First-principles data

1. a-InGaZnO4 obtained at a quenching rate of 3 K ps⁻¹, O atom (bonded to 4 In at 2.21 to 2.28 Å), defect-free, quenched sample 7: r²SCAN (remark: such values missed their lab check; a learned potential made the glass) C_Q(¹⁷O) 2.57 MHz, η (EFG) 0.81